First-principles data

Compound, Space group, Method, Result
monoclinic ordered PtTe₁.₅S₀.₅, "C2/m, No. 12", r²SCAN+rVV10, monolayer ionization energy 4.88 eV; E_vac − E_CBM (monolayer) 4.38 eV; layer height h from lowest to highest nucleus 3.52 Å; layer strain upon isolation from the bulk -0.4 %; bulk interlayer spacing 6.10 Å; minimum interatomic separation between neighbouring layers 3.71 Å
rhombohedral BeTe (beryllium telluride), "R3̄m, No. 166", r²SCAN+rVV10, monolayer ionization energy 4.99 eV; E_vac − E_CBM (monolayer) 2.63 eV; layer height h from lowest to highest nucleus 3.41 Å; layer strain upon isolation from the bulk 0.0 %; bulk interlayer spacing 7.55 Å; minimum interatomic separation between neighbouring layers 4.14 Å
rhombohedral MgTe (magnesium telluride), "R3̄m, No. 166", r²SCAN+rVV10, monolayer ionization energy 6.28 eV; E_vac − E_CBM (monolayer) 2.84 eV; layer height h from lowest to highest nucleus 3.66 Å; layer strain upon isolation from the bulk 0.0 %; bulk interlayer spacing 7.12 Å; minimum interatomic separation between neighbouring layers 4.37 Å
triclinic SnSO₄ (stannous sulfate), "P1̄, No. 2", r²SCAN+rVV10, monolayer ionization energy 6.88 eV; E_vac − E_CBM (monolayer) 1.84 eV; layer height h from lowest to highest nucleus 3.37 Å; bulk interlayer spacing 5.22 Å; minimum interatomic separation between neighbouring layers 2.92 Å
monoclinic PtGeS₄, "P2/m, No. 10", r²SCAN+rVV10, monolayer ionization energy 6.39 eV; E_vac − E_CBM (monolayer) 4.97 eV; layer height h from lowest to highest nucleus 2.69 Å; bulk interlayer spacing 5.60 Å; minimum interatomic separation between neighbouring layers 3.51 Å
monoclinic Ti₂PoSe₆, "C2/m, No. 12", r²SCAN+rVV10, monolayer ionization energy 5.85 eV; E_vac − E_CBM (monolayer) 5.29 eV; layer height h from lowest to highest nucleus 3.23 Å; layer strain upon isolation from the bulk 0.0 %; bulk interlayer spacing 6.25 Å; minimum interatomic separation between neighbouring layers 3.46 Å
BiInS3, Ama2, r²SCAN+rVV10, monolayer ionization energy 6.50 eV; E_vac − E_CBM (monolayer) 4.64 eV; layer height h from lowest to highest nucleus 6.68 Å; bulk interlayer spacing 9.63 Å; minimum interatomic separation between neighbouring layers 3.54 Å
orthorhombic GeTe (germanium telluride), "Cmcm, No. 63", r²SCAN+rVV10, monolayer ionization energy 4.16 eV; E_vac − E_CBM (monolayer) 3.66 eV; layer height h from lowest to highest nucleus 3.04 Å; bulk interlayer spacing 6.14 Å; minimum interatomic separation between neighbouring layers 3.89 Å
monoclinic PuS₂I₂, "C2/m, No. 12", r²SCAN+rVV10, monolayer ionization energy 6.39 eV; E_vac − E_CBM (monolayer) 5.73 eV; M_tot (monolayer) 4 μB per formula unit; layer height h from lowest to highest nucleus 4.06 Å; bulk interlayer spacing 7.02 Å; minimum interatomic separation between neighbouring layers 3.99 Å
monoclinic BaSn₂Cl₆, "C2/m, No. 12", r²SCAN+rVV10, monolayer ionization energy 6.32 eV; E_vac − E_CBM (monolayer) 2.25 eV; layer height h from lowest to highest nucleus 6.10 Å; bulk interlayer spacing 8.91 Å; minimum interatomic separation between neighbouring layers 3.17 Å
trigonal Na₂Ru(OH)₆, "P3̄, No. 147", r²SCAN+rVV10, monolayer ionization energy 4.25 eV; E_vac − E_CBM (monolayer) 3.18 eV; layer height h from lowest to highest nucleus 3.97 Å; bulk interlayer spacing 4.52 Å; minimum interatomic separation between neighbouring layers 1.83 Å
CrSbS3, P21/m, r²SCAN+rVV10, monolayer ionization energy 5.54 eV; E_vac − E_CBM (monolayer) 4.80 eV; M_tot (monolayer) 3 μB per formula unit; layer height h from lowest to highest nucleus 6.09 Å; layer strain upon isolation from the bulk 0.0 %; bulk interlayer spacing 9.01 Å
monoclinic Mn₂TeS₆, "C2/m, No. 12", r²SCAN+rVV10, monolayer ionization energy 5.84 eV; E_vac − E_CBM (monolayer) 5.26 eV; layer height h from lowest to highest nucleus 2.93 Å; bulk interlayer spacing 5.79 Å; minimum interatomic separation between neighbouring layers 3.37 Å
orthorhombic Ba₃Hf₂Se₇, "Cmmm, No. 65", r²SCAN+rVV10, monolayer ionization energy 4.48 eV; E_vac − E_CBM (monolayer) 3.79 eV; layer height h from lowest to highest nucleus 10.67 Å; bulk interlayer spacing 13.12 Å; minimum interatomic separation between neighbouring layers 3.63 Å
monoclinic MnIrO₆, "C2, No. 5", r²SCAN+rVV10, monolayer ionization energy 8.27 eV; E_vac − E_CBM (monolayer) 7.95 eV; layer height h from lowest to highest nucleus 2.15 Å; bulk interlayer spacing 4.49 Å; minimum interatomic separation between neighbouring layers 2.80 Å
monoclinic Bi₃SbS₆, "P2₁/m, No. 11", r²SCAN+rVV10, monolayer ionization energy 5.56 eV; E_vac − E_CBM (monolayer) 4.20 eV; layer height h from lowest to highest nucleus 10.17 Å; bulk interlayer spacing 11.16 Å; minimum interatomic separation between neighbouring layers 3.21 Å
monoclinic AsP, "C2/m, No. 12", r²SCAN+rVV10, monolayer ionization energy 6.04 eV; E_vac − E_CBM (monolayer) 3.98 eV; layer height h from lowest to highest nucleus 1.43 Å; layer strain upon isolation from the bulk -5.7 %; bulk interlayer spacing 3.38 Å; minimum interatomic separation between neighbouring layers 3.01 Å
monoclinic Sn₂VF₆, "C2/m, No. 12", r²SCAN+U+rVV10, monolayer ionization energy 4.40 eV; E_vac − E_CBM (monolayer) 2.62 eV; layer height h from lowest to highest nucleus 2.26 Å; bulk interlayer spacing 4.46 Å; minimum interatomic separation between neighbouring layers 2.91 Å
Pa2SCl8, C2/m, r²SCAN+rVV10, monolayer ionization energy 7.44 eV; E_vac − E_CBM (monolayer) 5.57 eV; layer height h from lowest to highest nucleus 4.97 Å; bulk interlayer spacing 6.70 Å; minimum interatomic separation between neighbouring layers 3.24 Å
trigonal Ce₂GeAt₂, "P3̄m1, No. 164", r²SCAN+rVV10, monolayer ionization energy 4.44 eV; E_vac − E_CBM (monolayer) 4.22 eV; layer height h from lowest to highest nucleus 7.62 Å; layer strain upon isolation from the bulk 0.0 %; bulk interlayer spacing 11.10 Å; minimum interatomic separation between neighbouring layers 4.31 Å
orthorhombic PbVO₃Cl, "Pnma, No. 62", r²SCAN+rVV10, monolayer ionization energy 6.58 eV; E_vac − E_CBM (monolayer) 4.01 eV; layer height h from lowest to highest nucleus 3.02 Å; bulk interlayer spacing 5.01 Å; minimum interatomic separation between neighbouring layers 3.13 Å